With DFT-PBE, we obtain for Sc2InN3 (space group P-3m1) an elastic Debye temperature of 646.8 K.